When an In atom (neighbours O at 2.09, 2.12, 2.14 and 2.22 Å; H at 1.79 Å; nearest metal Zn at 3.03 Å; 1.79 Å from the defect) at an O vacancy with one H 2.5 Å away (charge -1; as H on metal; the missing O was bonded to 2 In, 1 Ga and 1 Zn; the metals nearest to the vacant site are In at 1.8 Å, In at 1.9 Å, Ga at 2.3 Å, Zn at 2.5 Å and Zn at 3.7 Å) in amorphous In-Ga-Zn oxide (In:Ga:Zn = 1:3:2) is calculated with LAK ΔSCF on r2SCAN geometries (remark: not checked against measurements; a learned potential made the glass; metals trap two of the electrons, and in HSE06 such forms are almost never as stable as charge +1; without the cell's charged background, about 0.2 eV higher per unit of positive charge), the In 3d XPS binding energy shift vs. the mean over In atoms in the defect-free film is -0.25 eV.
When an O atom (of a hydroxyl; neighbours Zn at 1.99 Å (which has 4 O), In at 2.15 Å (5 O), Zn at 2.32 Å (5 O); H at 0.987 Å; 0.99 Å from the defect) at interstitial H (charge +1; as a hydroxyl; nearest metals Zn at 2.3 Å, Zn at 2.4 Å, In at 2.7 Å, Zn at 2.9 Å and In at 2.9 Å) in a-InZnO (In:Zn = 2:1) (broadening of 1 eV, energy axis shifted so the ZnO peak matches experiment) is calculated with LAK with a full core hole on r2SCAN geometries (remark: such values missed their lab check; a learned potential made the glass), the oxygen K-edge XAS onset (0.25 Mb cross-section threshold) is 533.41 eV, the absorption-weighted mean photon energy ⟨E⟩ at the O K edge from 528 to 548 eV is 539.37 eV, the O K-edge XAS peak position (1st of 2 peaks) is 535.7 eV and the position of the 2nd of 2 oxygen K-edge absorption peaks is 539.4 eV.
We ran rev-vdW-DF2//r2SCAN+rVV10 on the removal of one surface atom as AuH(g) on initially bare Au(100), after adsorbing 3.0 H per nm² (1.34 nm² cell) (remark: not checked against measurements; an upper bound) and found that its E_removal (easiest site found, any ligands from the surface) is 2.75 eV.
When the etch step *InBr + Br2(g) → *InBr-Br + Br (on 1 P), where Br is shared with In (Br2 splitting its Br-Br bond; once the site has reacted with 1 Br2) on bare InP(110) (1.47 nm² cell) is calculated with HSE06-D3(BJ)//r2SCAN+rVV10 (remark: not checked against measurements; a higher saddle may lie on the way; a lower path may exist; the saddle covers only a later part of the step; the saddle covers only part of the step), the reverse reaction barrier is 0.00 eV.